Simulation summary

crystal & symmetry & system & method & γ_surf [J/m^2] \\
\hline
Ir2Al3 & P-3m1 & (0001) surface & DFT-r2SCAN & 1.78 \\
(01-1)-oriented Bi8CuIn3Nb4O28 surface & P1 & - & DFT-r2SCAN & 0.72 \\
Ta2WOs & Fm-3m & (211) surface & DFT-r2SCAN & 3.49 \\
(0001)-oriented MgGe2Te4 surface & R-3m & - & r2SCAN+rVV10 & 0.18 \\
barium cobalt germanide (BaCo2Ge2) & I4/mmm & (001)-oriented surface & DFT-r2SCAN & 0.82 \\
(010)-oriented Eu2SiS4 surface & P2_1/m & - & DFT-r2SCAN & 0.40 \\
(21-30)-oriented SrZnOSe surface & P6_3mc & - & DFT-r2SCAN & 0.63 \\
CuMoO4-III & P-1 & (110) surface & r2SCAN+U & 0.65 \\